DFT results

Task: estimate the rev-vdW-DF2 result for the band of the C-H stretch of CH2 bonded to C and N (the 3rd highest in wavenumber of 3 such; one mode per cell) at the reacting site after the step O-H* + SiMe3(NC4H8) → O-SiMe2(NC4H8)* + CH4 on OH-terminated amorphous SiO₂ (4.1 OH nm⁻²) (A_cell = 1.5 nm²) (remark: such values missed their lab check in r2SCAN+rVV10; one small patch, and a learned potential made the glass; the product may have lower forms).
Answer: harm. freq. 2902 cm-1